Calculated properties

PBEsol gives NiTa3Nb2Ru6 (P4mm) a softest optical mode frequency at q = 0 (negative if unstable) of 41.62 cm-1. PET-OMat-S (machine-learned potential) gives tetragonal Mo-Co-Ni compound Mo3Co4Ni5 (P4/mmm) (uniaxial strain ε = -1.5% along [110]) an energy relative to the unstrained structure of 2.244 meV atom⁻¹ and a uniaxial stress (tension positive) of -4.170 GPa. HSE06+D3 gives triclinic C14H12Cl6Si2 (P-1) (pressurized to 1 GPa) (remark: doubtful) a hole conductivity effective mass (directional harmonic mean) of 4.808 m_e. r2SCAN predicts that Fe2Co5Ni (I4/mmm) has a density of states within about 0.2 eV of the Fermi energy of 0.571 states/eV per atom, a DOS spin polarization near E_F of -58.38 %, a Hill shear modulus of 83.41 GPa, a VRH Young's modulus of 220.2 GPa, an elastic stiffness c11 of 356.1 GPa and an elastic stiffness c12 of 89.49 GPa.